Computed values

The (100) surface of MoRuAl4 [Cmmm] (4.5 Å film) was studied in PBE, where its average DOS within approximately ±0.2 eV of the Fermi level equals 0.924 states/eV per atom.
Within PBE, the (100) surface of Co3Pd [Imm2] (3.9 Å film) is found to have an average DOS within approximately ±0.2 eV of the Fermi level of 1.167 states/eV per atom, a spin polarization near EF of -71.07 % and a largest local magnetic moment (spin contribution) of 1.994 μ_B.
HfLiGa [P-6m2, No. 187] was studied in PBEsol, where its average DOS within approximately ±0.2 eV of the Fermi level equals 0.565 states/eV per atom and its mean Fermi velocity ⟨vF⟩ equals 3.578 10⁵ m/s.
Within RPBE, the (110) facet of Mg2AuCd [Fm-3m, No. 225] (4.7 Å film) is found to have an average DOS within approximately ±0.2 eV of the Fermi level of 0.384 states/eV per atom.
The (001) facet of TaW2 [Fmmm, No. 69] (6.8 Å film) was studied in rev-vdW-DF2, where its average DOS within approximately ±0.2 eV of the Fermi level equals 0.941 states/eV per atom.
A film, in (010) orientation, of Ta2O5 (about 13 Å thick, with Se for the outermost O) was studied in PBE, where its average DOS within approximately ±0.2 eV of the Fermi level equals 0.376 states/eV per atom.
Within PBE, BeNi3Al2 [Cmmm, No. 65] is found to have an average DOS within approximately ±0.2 eV of the Fermi level of 0.486 states/eV per atom.
Within r2SCAN, the (110) facet of L21 Ru2TiSn (6.6 Å film) (remark: doubtful) is found to have an average DOS within approximately ±0.2 eV of the Fermi level of 0.695 states/eV per atom.
Within vdW-DF-C09, hcp Y [P63/mmc] is found to have an average DOS within approximately ±0.2 eV of the Fermi level of 1.942 states/eV per atom and a mean Fermi velocity ⟨vF⟩ of 2.580 10⁵ m/s.
Within PBE, TiNiGeSi [Pmn2_1, No. 31] is found to have an average DOS within approximately ±0.2 eV of the Fermi level of 0.331 states/eV per atom.
Within LDA, the (11-20) facet of CoAl3 [R-3m, No. 166] (8.4 Å film) is found to have an average DOS within approximately ±0.2 eV of the Fermi level of 0.756 states/eV per atom, a spin polarization near EF of -27.10 % and a largest local magnetic moment (spin contribution) of 0.813 μ_B.
Within optB88-vdW, the (110) surface of half-Heusler LuPtBi [F-43m] (11.8 Å film) is found to have an average DOS within approximately ±0.2 eV of the Fermi level of 0.210 states/eV per atom.
Within PBE, the (10-10) surface of Ta2VC3 [P-3m1] (10.8 Å film) is found to have an average DOS within approximately ±0.2 eV of the Fermi level of 0.388 states/eV per atom.
Within PBEsol, osbornite (TiN) is found to have an average DOS within approximately ±0.2 eV of the Fermi level of 0.422 states/eV per atom and a mean Fermi velocity ⟨vF⟩ of 7.058 10⁵ m/s.
The (11-20) facet of In2PSb [R-3m, No. 166] (4.0 Å film) was studied in PBE, where its average DOS within approximately ±0.2 eV of the Fermi level equals 0.293 states/eV per atom.
Within PBE, the (001) facet of NbWMo [Cmcm, No. 63] (4.6 Å film) is found to have an average DOS within approximately ±0.2 eV of the Fermi level of 1.139 states/eV per atom.
The (10-10) facet of TiCoSi [P-62m, No. 189] (15.5 Å film) was studied in PBEsol, where its average DOS within approximately ±0.2 eV of the Fermi level equals 0.895 states/eV per atom.
The (001) surface of Sr2MnO4 [I4/mmm] (18.8 Å film) was studied in PBE (remark: not the ground state; doubtful), where its average DOS within approximately ±0.2 eV of the Fermi level equals 0.080 states/eV per atom and its spin polarization near EF equals 99.82 %.
TaSnSe4 [P2/m, No. 10] was studied in LDA, where its average DOS within approximately ±0.2 eV of the Fermi level equals 0.448 states/eV per atom.
Within rev-vdW-DF2, a nanosheet of WS2 [Pmn2_1, No. 31] (1 layer) is found to have an average DOS within approximately ±0.2 eV of the Fermi level of 0.213 states/eV per atom.
Within PBEsol, a (100) film of Zr3Si2 (about 11 Å thick) is found to have an average DOS within approximately ±0.2 eV of the Fermi level of 1.000 states/eV per atom.
Within PBE+D3, the (001) facet of Au4Ag [C2/m, No. 12] (12.3 Å film) is found to have an average DOS within approximately ±0.2 eV of the Fermi level of 0.289 states/eV per atom.
Within PBEsol, the (001) facet of Cu3Al [Pmmn, No. 59] (13.7 Å film) is found to have an average DOS within approximately ±0.2 eV of the Fermi level of 0.302 states/eV per atom.
A nanosheet of Hf3VSe8 [C2/m, No. 12] (2 layers) was studied in optB88-vdW (remark: doubtful), where its average DOS within approximately ±0.2 eV of the Fermi level equals 0.502 states/eV per atom.
The (100) surface of IrNiGe2 [Pmn21] (7.3 Å film) was studied in revPBE, where its average DOS within approximately ±0.2 eV of the Fermi level equals 0.596 states/eV per atom.
Within PBE, a (0001) film of TaSi2 (about 9 Å thick) is found to have an average DOS within approximately ±0.2 eV of the Fermi level of 0.727 states/eV per atom.
The (010) facet of AgCu2Sn [P2_1/m, No. 11] (6.7 Å film) was studied in PBE, where its average DOS within approximately ±0.2 eV of the Fermi level equals 0.324 states/eV per atom.
Within PBEsol, the (010) facet of HfNb2CN2 [Imm2, No. 44] (8.8 Å film) is found to have an average DOS within approximately ±0.2 eV of the Fermi level of 0.383 states/eV per atom.
MnSe [Fm-3m, No. 225] was studied in RPBE (remark: not the ground state), where its average DOS within approximately ±0.2 eV of the Fermi level equals 0.550 states/eV per atom, its mean Fermi velocity ⟨vF⟩ equals 5.637 10⁵ m/s, its spin polarization near EF equals -18.84 % and its largest local magnetic moment (spin contribution) equals 4.052 μ_B.
HfTaS2Se2 [Pm, No. 6] was studied in PBEsol, where its average DOS within approximately ±0.2 eV of the Fermi level equals 0.343 states/eV per atom.
Within PBEsol, HfTiRuCu [P4mm, No. 99] is found to have an average DOS within approximately ±0.2 eV of the Fermi level of 0.837 states/eV per atom and a mean Fermi velocity ⟨vF⟩ of 2.998 10⁵ m/s.
The (0001) facet of Hf3Sb [P6_3/mmc, No. 194] (7.7 Å film) was studied in PBEsol, where its average DOS within approximately ±0.2 eV of the Fermi level equals 1.089 states/eV per atom.